IrRhCoCu (P3m1) / HSE06 hybrid DFT (remark: doubtful: it includes the strain energy of another functional's geometry) / E$_f$ -0.02 eV per atom
LaIrNi2 (R3m), (11-20) surface, 6.3 Å film / rMS-RPBEl (remark: doubtful: it includes the strain energy of another functional's geometry) / surface energy γ 1.64 J/m²
LiNbO$_2$ (P6$_3$/mmc), Mn$_\text{Li}$ center, Mn doping level: 12.5% / r2SCAN meta-GGA / net magnetic moment of the simulation cell (spin only) 4.002 μB / largest single-site spin moment (m$_{max}$) 4.224 μB
ZrTa$_3$Al$_2$C$_2$ (P3m1) / r2SCAN meta-GGA / cell parameter a 3.123 Å / cell length c 14.12 Å / mass per unit volume 9.909 g/cc / ⟨d$_{NN}$⟩ 2.361 Å / minimum interatomic distance 2.169 Å
Zn$_3$SSe$_2$ (100) (I$\bar{4}$m2), 3.9 Å slab / r2SCAN meta-GGA / EA 3.07 eV
chalcopyrite ZnSiSb$_2$ (110), 8.5 Å slab / r2SCAN+D4 / IP 4.81 eV
Pb$_5$CdS$_6$ (P$\bar{3}$m1) / DFT (PBEsol) / mean atomic volume 24.6 Å³ per atom
Ag$_3$AsSe$_4$ (P$\bar{4}$3m), Si$_\text{As}$ center, 1 out of 4 / DFT (PBEsol) / substitutional energy -1.22 eV
TaPt$_3$Se$_8$ (P$\bar{3}$m1), V$_\text{Pt}$ (q = 0) center (site 1 of 2), 36-atom host supercell / HSE06+D3(BJ) / DOS within ~0.4 eV of E$_F$ 0.331 states/eV per atom
LaAu2GaSn (P4/nmm), (100) surface, 9.1 Å film / DFT-LDA / E$_{vac}$ − E$_F$ 4.28 eV
NaO (P63/mmc), (11-20) surface, 7.4 Å film / r2SCAN meta-GGA / EA 0.83 eV
CsNiI$_3$ (P6$_3$/mmc) / HSEsol (remark: not the ground state) / net magnetization 0.40 μB per atom
PdPtGe (P31m), Al$_\text{Ge}$ center (next to 6 Pd and 3 Pt), 1 out of 9 / r2SCAN meta-GGA / cell parameter a 6.588 Å / cell length c 3.671 Å / avg. dopant–NN distance (9 neighbors) 2.609 Å / relative change in mean atomic volume -0.263 %
La2AgSi2 (C2/m), (010) surface, 6.6 Å film / DFT (PBEsol) / DOS within ~0.2 eV of E$_F$ 0.802 states/eV per atom
Zr$_6$Al$_2$P (P31m) / r2SCAN+SOC / DOS within ~0.4 eV of E$_F$ 0.917 states/eV per atom
CaInCl$_3$ (Cmcm), Zn$_\text{In}$ center, 1 out of 6 / DFT-LDA / net magnetic moment of the simulation cell (spin only) 1 μB / largest single-site spin moment (m$_{max}$) 0.781 μB
Mg2In9Ga (P4/mmm), Zn substituting for Mg, 1 in 4 / r2SCAN+rVV10 / DOS within ~0.4 eV of E$_F$ 0.379 states/eV per atom
CaPb$_2$Br$_6$, Pb$_\text{Br}$ (q = 0) center (next to 3 Pb) in a sheet, 27-atom host supercell / DFT (PBEsol) (remark: doubtful) / EA 4.56 eV
TiTe (P4/nmm), freestanding sheet, 3-layer stack / rVV10 / DOS within ~0.2 eV of E$_F$ 0.901 states/eV per atom
Ti$_4$Mo (010) (P2$_1$/m), 8.7 Å slab / BEEF-vdW (remark: doubtful: it includes the strain energy of another functional's geometry) / surface energy γ 1.96 J/m²
Nb$_3$TiC$_2$Ge$_2$ (11$\bar{2}$0) (P3m1), 4.7 Å slab / HSE12s (remark: doubtful: it includes the strain energy of another functional's geometry) / surface energy γ 2.39 J/m²
MgCu$_2$SbS$_4$ (I$\bar{4}$2m), Au$_\text{Cu}$ center, 1 out of 8 / DFT (PBEsol) (remark: doubtful: the average over energy may be far from the value at the Fermi level itself, and can even change the other way) / DOS within ~0.4 eV of E$_F$ 0.316 states/eV per atom
ordered SnS$_{1.5}$Se$_{0.5}$ (Cm), freestanding sheet, 1 monolayer / PET-MAD-S 1.6+D3(BJ) (machine-learned potential) / E$_f$ -0.48 eV per atom
YbAg$_2$Si$_2$ (100) (I4/mmm), 6.2 Å slab / DFT (PBEsol) / E$_{vac}$ − E$_F$ 4.22 eV